{"compound": "As₂K₂Pt", "space_group": "Cmcm", "method": "r2SCAN+rVV10", "elastic constant C44 [GPa]": 18.6, "elastic constant C55 [GPa]": 8.9, "elastic constant C66 [GPa]": 17.4}
{"compound": "C8H13NO3S", "space_group": "P21", "method": "r2SCAN+rVV10", "average electron effective mass [m0]": 1.30}
{"compound": "K2In3", "space_group": "I4/mmm", "method": "r²SCAN", "formation energy per atom [eV per atom]": -0.27}
{"compound": "Sr4RhGa3", "space_group": "Pmm2", "method": "r²SCAN", "mean atomic volume [A^3/atom]": 29.8}
{"compound": "NiSc₂Zn₁₆", "space_group": "R3m", "method": "r²SCAN", "principal component of the electric field gradient at the nickel site [×10²¹ V/m²]": -1.44, "EFG asymmetry parameter η at the Ni site": 0.00, "modulus of the nickel nuclear quadrupole coupling e²Qq/h [MHz]": 5.63, "highest Ni NQR frequency [MHz]": 2.82}
{"compound": "Bi₃Ca₇N₂", "space_group": "I4/mmm", "method": "r2SCAN+rVV10", "D(EF) [per eV per atom]": 0.27}
{"compound": "FO₂Ta", "space_group": "Cc", "method": "r2SCAN shifted to the HSE06 gap", "direct absorption onset at α = 1 μm⁻¹ [eV]": 4.47, "calculated offset of the absorption onset above the band gap [eV]": 0.15, "direct absorption onset at α = 10 μm⁻¹ [eV]": 4.95, "α_direct at λ = 589 nm [per μm]": 0.00, "photovoltaic efficiency limit of a 0.5 μm film from direct optical transitions [%]": 0.0}
{"compound": "NbMnAl2", "space_group": "P4/mmm", "method": "r²SCAN", "magnetization [T]": 0.59, "spin polarisation P(EF) [%]": -29}